According to r²SCAN, Mn₃Fe₂Ge₃ (P6₃/mcm) has a shear modulus of 48.5 GPa, a Young's modulus of 127 GPa, a Poisson ratio of 0.31, a density of 7.51 g/cm³, a hydrostatic bulk modulus of 112 GPa and a universal anisotropy index of 1.6.

At the r2SCAN shifted to the HSE06 gap+SOC level, Cs8Bi2Te (Immm) shows a theoretical onset above band gap of 0.39 eV, an onset of direct absorption at 10 per μm of 1.64 eV, a direct absorption at 589 nm of 24 per μm and an efficiency of an ideal solar cell 0.5 μm thick by direct absorption of 13.2 %.